Computed values

triclinic TaNb4TiC6 [P1, No. 1], neutral Nb vacancy defect (Vac_Nb) (site 4 of 4), 36-atom supercell by DFT (r2SCAN) -> electronic density of states near the Fermi level (within about 0.4 eV) 0.288 states/eV per atom
L12 Pt3Ti, Zr-on-Pt substitution (Zr_Pt), 16.7% Zr-doped by DFT-PBEsol -> electronic density of states near the Fermi level (within about 0.4 eV) 0.725 states/eV per atom
tetragonal AuUSb2 [P4/nmm, No. 129] by r²SCAN-L -> electronic density of states near the Fermi level (within about 0.4 eV) 0.860 states/eV per atom, maximum local spin moment 2.509 μB
trigonal MoTa4Si3C8 [P3m1, No. 156], neutral Si vacancy defect (Vac_Si) (site 2 of 3), 48-atom supercell by DFT (r2SCAN) -> electronic density of states near the Fermi level (within about 0.4 eV) 0.359 states/eV per atom
trigonal Ag3Pt2Sc3 [P31m, No. 157], neutral Ag vacancy defect (Vac_Ag), 24-atom supercell by hybrid DFT (HSE06) -> electronic density of states near the Fermi level (within about 0.4 eV) 0.508 states/eV per atom
monoclinic WTa2Ge3Si3 [C2, No. 5] by DFT-PBEsol -> electronic density of states near the Fermi level (within about 0.4 eV) 0.307 states/eV per atom
tetragonal Ni2CoFe [P4/mmm, No. 123], neutral Co vacancy defect (Vac_Co), 32-atom supercell by DFT (r2SCAN) -> electronic density of states near the Fermi level (within about 0.4 eV) 0.613 states/eV per atom, DOS spin polarization near EF -55.33 %, net magnetic moment of the simulation cell (spin only) 45.48 μB, maximum local spin moment 3.037 μB
Si2GeSn [Pmm2], neutral Ge vacancy (next to 4 Si), 32-atom cell by HSE12s -> electronic density of states near the Fermi level (within about 0.4 eV) 0.141 states/eV per atom
tetragonal ordered NbW0.5Mo0.5 [P4/mmm, No. 123], neutral Mo vacancy defect (Vac_Mo), 32-atom supercell by DFT (r2SCAN) -> electronic density of states near the Fermi level (within about 0.4 eV) 0.716 states/eV per atom
tetragonal InMgBa4 [P4/mmm, No. 123], neutral Ba vacancy defect (Vac_Ba) (4-fold site), 24-atom supercell by DFT-PBEsol -> electronic density of states near the Fermi level (within about 0.4 eV) 1.130 states/eV per atom
AuIn2 [Fm-3m] by LDA (VWN) -> electronic density of states near the Fermi level (within about 0.4 eV) 0.329 states/eV per atom
monoclinic Sc4SiAsS2 [P2/m, No. 10] by DFT (LDA) -> electronic density of states near the Fermi level (within about 0.4 eV) 0.303 states/eV per atom